Calculated properties

With r2SCAN+U, we obtain for Li5Fe3Si2O10 [P1] a volumetric mass density of 4.04 g/cm³ and a signed distance to the hull of all other phases (positive above) of 106 meV atom⁻¹. Calculations on LiGaH₄ [Cmcm] with r²SCAN yield a volumetric mass density of 1.99 g/cm³, a signed distance to the hull of all other phases (positive above) of 15 meV atom⁻¹ and an E_coh of 2.44 eV/atom. With PBE, we obtain for YFe(BO₃)₂ [R3̄] a volumetric mass density of 4.10 g/cm³, a signed distance to the hull of all other phases (positive above) of 47 meV atom⁻¹ and an E_coh of 6.46 eV/atom. Calculations on CoAl3O6 [R3] with r²SCAN yield a volumetric mass density of 4.60 g/cm³, a signed distance to the hull of all other phases (positive above) of 24 meV atom⁻¹ and an E_coh of 6.04 eV/atom. Calculations on LiSc₂Al₃ [R3̄m] with PBE yield a volumetric mass density of 2.71 g/cm³, an E_coh of 3.73 eV/atom and a density of states at the Fermi energy of 0.73 per eV per atom. Calculations on TlPbXeF3 [P4/nmm] with r2SCAN+rVV10 yield a volumetric mass density of 6.46 g/cm³, a signed distance to the hull of all other phases (positive above) of 25 meV atom⁻¹ and an E_coh of 3.28 eV/atom. With r2SCAN+rVV10, we obtain for CF2 [Pnma] a volumetric mass density of 2.72 g/cm³, a signed distance to the hull of all other phases (positive above) of 191 meV atom⁻¹ and an E_coh of 4.67 eV/atom. With r²SCAN, we obtain for Rb5OCl3 [P4/mmm] a volumetric mass density of 2.81 g/cm³, a signed distance to the hull of all other phases (positive above) of 63 meV atom⁻¹ and an E_coh of 2.95 eV/atom.